DFT results

The reaction [C4H9S]* + NiCp2 → C5H5* + [C4H9S]Ni(C5H5) (NiCp2 = bis(cyclopentadienyl)nickel) at a full inhibitor layer of butanethiol (bound by BuSH → C4H9S* + ½ H2; 5.6 per nm²) on clean TiN(100) surface (lateral cell area: 1.78 nm²) was studied in optB88-vdW//r²SCAN+rVV10 (remark: not checked against measurements; from a constrained structure, not a true saddle; the reference layer relaxed to a lower form), where its ΔE‡ relative to the separated reactants equals 4.84 eV and its activation barrier from the adsorbed state equals 5.38 eV.

Within rev-vdW-DF2//r²SCAN+rVV10, the reaction HfCl4 → HfCl3* + Cl* at a full inhibitor layer of imidazole (bound by imidazole → C3H3N2* + ½ H2; 6.1 per nm²) on clean (110) surface of tungsten (lateral cell area: 1.48 nm²) (remark: not checked against measurements; the inhibitors move aside, over an unknown barrier) is found to have a ΔE‡ relative to the separated reactants of 0.71 eV, an activation barrier from the adsorbed state of 1.62 eV, a shift of the transition-state energy by the inhibitor, inhibited less uninhibited surface, each at its best site of 3.33 eV and a reaction energy before product desorption, relative to the separated reactants of 0.65 eV.

The reaction C4H7O2* + H2O → nPrCOOH + OH* at a full inhibitor layer of butanoic acid (bound by nPrCOOH → C4H7O2* + ½ H2; 6.1 per nm²) on clean (111) surface of copper (lateral cell area: 1.48 nm²) was studied in optB88-vdW//r²SCAN+rVV10 (remark: r2SCAN+rVV10 missed its lab check on layers' densities and losses; a higher saddle may lie on the way; a lower path may exist), where its ΔE‡ relative to the separated reactants equals 0.49 eV.

The reaction O-H* + Y(MeCp)3 → O-Y(MeCp)2* + MeCpH (Y(MeCp)3 = tris(methylcyclopentadienyl)yttrium) at a full inhibitor layer of aniline (bound by aniline + OH* → C6H6N* + H2O; 4.2 per nm²), less one molecule per cell, on amorphous HfO2 with 6.7 OH per 100 Å² of surface (lateral cell area: 1.19 nm²) was studied in r²SCAN+rVV10 (remark: not checked against measurements; a surface atom is drawn up, over an unknown barrier; an unconfirmed saddle; one patch of a glass that a learned potential made), where its ΔE‡ relative to the separated reactants equals 1.53 eV, its activation barrier from the adsorbed state equals 2.52 eV and its shift of the transition-state energy by the inhibitor, inhibited less uninhibited surface, each at its best site equals 2.51 eV.

Within optB88-vdW//r²SCAN+rVV10, the reaction O-[C3H9Si]* + Al(iBu)3 → O-Al(iBu)2* + [C3H9Si]iBu (Al(iBu)3 = triisobutylaluminium) at a full inhibitor layer of (dimethylamino)trimethylsilane (bound by SiMe3(NMe2) + H* → SiC3H9* + C2H7N; 2.8 per nm²) on amorphous SiO2 with 4.1 OH per 100 Å² of surface (lateral cell area: 1.45 nm²) (remark: not checked against measurements; from a constrained structure, not a true saddle; one patch of a glass that a learned potential made; the slab has a lower form) is found to have a ΔE‡ relative to the separated reactants of 1.28 eV and an activation barrier from the adsorbed state of 2.29 eV.

Within r²SCAN+rVV10, the reaction MoO2Cl2 → MoOCl2* + O* at a full inhibitor layer of butanal (bound by butanal → C4H7O* + ½ H2; 3.8 per nm²) on clean (0001) surface of ruthenium (lateral cell area: 1.57 nm²) (remark: not checked against measurements; a higher saddle may lie on the way; an unconfirmed saddle; the inhibitors move aside, over an unknown barrier) is found to have a ΔE‡ relative to the separated reactants of -1.15 eV, an activation barrier from the adsorbed state of 0.37 eV and a shift of the transition-state energy by the inhibitor, inhibited less uninhibited surface, each at its best site of 1.92 eV.